HSE06 gives monoclinic silver indium chloride (Ag2InCl5) in No. 8 a calculated least direct gap of 2.87 eV and a calculated band gap with spin-orbit coupling of 2.85 eV. r²SCAN+U gives monoclinic Tl2NpO2F4 in No. 12 a nearest neighbours (Np–O) of 1.79 Å, a nearest neighbours (Np–F) of 2.19 Å and a nearest neighbours (Tl–F) of 2.72 Å. r2SCAN gives monoclinic copper gold germanide (Cu2AuGe4) in No. 12 a states at the Fermi level of 0.36 per eV per atom. r2SCAN predicts that monoclinic RhGaSn3 intermetallic in No. 12 has a permittivity at 633 nm (ε1) of -1.2 and a permittivity at 633 nm (ε2) of 34. r²SCAN+rVV10 shifted to the HSE06 gap predicts that NH4PO2N2H4 in P21/c has a refractive index at 589 nm (at 6° from c) of 1.55, a refractive index at 589 nm (along b) of 1.56 and a refractive index at 589 nm (nearly perpendicular to the bc plane) of 1.58. r2SCAN gives orthorhombic Pd5Zn3 intermetallic in No. 65 an interband ε2 (3 eV) of 10 and an interband ε2 (5 eV) of 5.2. r2SCAN gives tetragonal V2FePt9 intermetallic in No. 123 a states at the Fermi level of 0.71 per eV per atom. r2SCAN gives orthorhombic Pd3Ag13 intermetallic in No. 38 a plasma frequency of 6.90 eV, a rms Fermi velocity of 11.0 ×10⁵ m/s, a resistivity times mean free path of 11.8 ×10⁻¹⁶ Ω m², a lowest plasma frequency of 6.65 eV, a highest plasma frequency of 7.29 eV and a resistivity times mean free path along best axis of 10.8 ×10⁻¹⁶ Ω m².